{"formula": "orthorhombic CuNi2O5Pt", "sg": "Cmmm, no. 65", "xc": "r²SCAN+U", "ΔE_f [eV/atom]": -0.94}
{"formula": "Sc2MoN", "sg": "P21/m", "xc": "r²SCAN", "remark": "the magnetic order is undecided", "site magnetic moment (max.) [μB]": 0.19, "saturation magnetic polarisation J_s [T]": 0.00, "abs((N_↑ − N_↓)/(N_↑ + N_↓)) at E_F [%]": 0.00, "energetic preference for ferromagnetism over the lowest-lying alternative ordering [meV per magnetic atom]": -2}
{"formula": "orthorhombic Au3O6Y", "sg": "Pmmn, no. 59", "xc": "r²SCAN+rVV10", "magnetic moment [μ_B/atom]": 0.00}
{"formula": "orthorhombic Co2NbSi", "sg": "Cmc21, no. 36", "xc": "r²SCAN", "density ρ [g/cm³]": 7.85, "formation energy ΔE_cp relative to the most competing phases [meV/atom]": 43, "cohesive energy E_c [eV/atom]": 5.61, "density of states at the Fermi energy [per eV per atom]": 0.46}
{"formula": "BiCd3Br3", "sg": "Pm", "xc": "r²SCAN+rVV10", "compression modulus [GPa]": 17}
{"formula": "orthorhombic AuF6Y", "sg": "Pna21, no. 33", "xc": "r²SCAN", "calculated minimum vertical gap between the valence and conduction bands [eV]": 3.09}
{"formula": "orthorhombic Ba2C2Os", "sg": "Pnnm, no. 58", "xc": "r²SCAN", "atomic volume [Å^3/atom]": 23.9}
{"formula": "triclinic Ba2CaRuSb3", "sg": "P-1, no. 2", "xc": "r²SCAN", "magnetic moment [μ_B/atom]": 0.00}
{"formula": "hexagonal Ba2MoN2", "sg": "P63/m, no. 176", "xc": "r²SCAN", "remark": "the magnetic order is undecided", "site magnetic moment (max.) [μB]": 0.03, "saturation magnetic polarisation J_s [T]": 0.02, "abs((N_↑ − N_↓)/(N_↑ + N_↓)) at E_F [%]": 65}
{"formula": "hexagonal GeHoLi", "sg": "P-62m, no. 189", "case": "(20-21)-oriented surface", "xc": "r²SCAN", "surface formation energy [J m-2]": 1.24}
{"formula": "orthorhombic O7Zr3", "sg": "Pmmn, no. 59", "xc": "r²SCAN+rVV10", "calculated minimum vertical gap between the valence and conduction bands [eV]": 2.20}
{"formula": "NiPt", "sg": "Pmma", "case": "(100) surface", "xc": "r²SCAN", "surface formation energy [J m-2]": 1.49}
{"formula": "orthorhombic F2NbO4V", "sg": "Pmn21, no. 31", "case": "no spin", "xc": "r²SCAN+rVV10", "ΔE_f [eV/atom]": -2.84}
{"formula": "tetragonal Mn2Mo2Ru4SbTiZn2", "sg": "I4/mmm, no. 139", "case": "(1 0 2)-oriented surface", "xc": "r²SCAN", "surface formation energy [J m-2]": 2.13}
{"formula": "BiNbO5", "sg": "P-1", "xc": "r²SCAN+rVV10", "ΔE_f [eV/atom]": -1.99}
{"formula": "monoclinic S5V2Zr", "sg": "C2, no. 5", "xc": "r²SCAN+rVV10", "ΔE_f [eV/atom]": -1.41}
{"formula": "Li9Fe6Cr(PO4)8", "sg": "Pm", "xc": "r²SCAN+U", "calculated minimum vertical gap between the valence and conduction bands [eV]": 1.81}
{"formula": "tetragonal FePd6Tm", "sg": "P4/mmm, no. 123", "case": "(1 1 4)-oriented surface", "xc": "r²SCAN", "surface formation energy [J m-2]": 1.57}
{"formula": "trigonal Bi3Pd3Y", "sg": "P3, no. 143", "xc": "r²SCAN+rVV10", "ΔE_f [eV/atom]": -0.50}
{"formula": "trigonal InN2Ti", "sg": "P-3m1, no. 164", "xc": "r²SCAN", "atomic volume [Å^3/atom]": 14.2}
{"formula": "monoclinic O7Ti5", "sg": "C2/m, no. 12", "case": "(2 0 -3)-oriented surface", "xc": "r²SCAN", "work function [eV]": 2.54}
{"formula": "Ag12CuAu3Te6S2", "sg": "R32", "xc": "r²SCAN+rVV10", "modulus of rigidity [GPa]": 14, "tensile modulus [GPa]": 39}
{"formula": "Ca3O2Br2", "sg": "C2/m", "xc": "HSE", "calculated minimum vertical gap between the valence and conduction bands [eV]": 4.77}
{"formula": "triclinic CaNb2S6", "sg": "P-1, no. 2", "xc": "r²SCAN", "calculated energy band gap [eV]": 0.00}